First-principles data

When substitutional Se on the Ru site in B20 RuGe (1 in 16) is calculated with DFT (PBEsol) (remark: doubtful: the moment doesn't fit the electron count, so bands are partly filled on this k-mesh), the total spin moment per cell is 1.452 μ_B and the largest local spin magnetic moment μ_spin is 0.138 μ_B.